Calculated properties

Within r2SCAN+rVV10, GaSiTe4 (I-4) is found to have an ε2^inter(3 eV) of 8.0 and an ε2^inter(5 eV) of 12.
Within r2SCAN meta-GGA, SrMg2Cu2 (C2/m) is found to have an ε2^inter(0.5 eV) of 86, an ε2^inter(0.75 eV) of 52, an ε2^inter(1 eV) of 35, an ε2^inter(1.25 eV) of 22, an ε2^inter(1.5 eV) of 13 and an ε2^inter(2 eV) of 6.5.
Within r2SCAN+rVV10, PdTe2 (C2/m) is found to have an ε2^inter(3 eV) of 9.8 and an ε2^inter(5 eV) of 4.8.
Within r2SCAN meta-GGA, Nb4Ru (C2/m) is found to have an ε2^inter(0.5 eV) of 113, an ε2^inter(0.75 eV) of 83, an ε2^inter(1 eV) of 70, an ε2^inter(1.25 eV) of 51, an ε2^inter(1.5 eV) of 37 and an ε2^inter(2 eV) of 28.